Simulation summary

TiSTe (P-3m1) by rVV10 => softest optical mode frequency at q = 0 (negative if unstable) 31.97 1/cm
Na<sub>2</sub>MgZrSe<sub>4</sub> (P2/m) by MACE-MPA-0 (machine-learned potential) => softest optical mode frequency at q = 0 (negative if unstable) 63.53 1/cm
ordered Mg<sub>0.75</sub>Cd<sub>0.25</sub>Se (R-3m) by DFT (PBEsol) => softest optical mode frequency at q = 0 (negative if unstable) 63.25 1/cm, mean electronic dielectric constant ε<sub>∞</sub> 7.677, lattice thermal conductivity (κ<sub>xx</sub> + κ<sub>yy</sub> + κ<sub>zz</sub>)/3 at 300 K 2.208 W/mK, κ<sub>lat</sub> ⊥ c at 300 K 2.253 W/mK, lattice contribution to the c-axis thermal conductivity at 300 K 2.118 W/mK, direction-averaged lattice contribution to the thermal conductivity at 300 K with every element isotopically pure 2.232 W/mK
MgScGaO<sub>4</sub> (Imma) by PET-OMAD-S (machine-learned potential) => softest optical mode frequency at q = 0 (negative if unstable) 148.2 1/cm, lattice thermal conductivity (κ<sub>xx</sub> + κ<sub>yy</sub> + κ<sub>zz</sub>)/3 at 300 K 25.37 W/mK, direction-averaged lattice contribution to the thermal conductivity at 300 K with every element isotopically pure 25.64 W/mK
Cu<sub>5</sub>InF<sub>8</sub> (I-4) by SevenNet-0 (machine-learned potential) => softest optical mode frequency at q = 0 (negative if unstable) -79.38 1/cm
KCdP (P6<sub>3</sub>/mmc) by DFT (r2SCAN) => softest optical mode frequency at q = 0 (negative if unstable) 48.84 1/cm, lattice thermal conductivity (κ<sub>xx</sub> + κ<sub>yy</sub> + κ<sub>zz</sub>)/3 at 300 K 3.003 W/mK, lattice contribution to the c-axis thermal conductivity at 300 K 1.274 W/mK, direction-averaged lattice contribution to the thermal conductivity at 300 K with every element isotopically pure 3.068 W/mK
Sr<sub>2</sub>LaNbO<sub>6</sub> (C2/m) by r²SCAN+D3(BJ) => softest optical mode frequency at q = 0 (negative if unstable) 20.60 1/cm, mean electronic dielectric constant ε<sub>∞</sub> 4.298, zero-frequency electronic refractive index (directional average) 2.073
ordered Ba<sub>0.75</sub>Sr<sub>0.25</sub> (Cmmm) by HISS => softest optical mode frequency at q = 0 (negative if unstable) 17.70 1/cm
Mg<sub>2</sub>Zn<sub>3</sub>Al (R-3m) by PET-MAD-S 1.6 (machine-learned potential) => softest optical mode frequency at q = 0 (negative if unstable) 71.45 1/cm
K<sub>2</sub>Tl<sub>3</sub>InBr<sub>6</sub> (C2), +0.5% biaxial strain in the (001) plane by DFT (PBEsol) => softest optical mode frequency at q = 0 (negative if unstable) 24.21 1/cm, mean electronic dielectric constant ε<sub>∞</sub> 4.421, zero-frequency electronic refractive index (directional average) 2.103
LiCaScF<sub>6</sub> (P3) by hybrid DFT (HSE06) => softest optical mode frequency at q = 0 (negative if unstable) 105.7 1/cm
LaTi2AlC (P4/mmm) by hybrid DFT (HSE06) => softest optical mode frequency at q = 0 (negative if unstable) -192.5 1/cm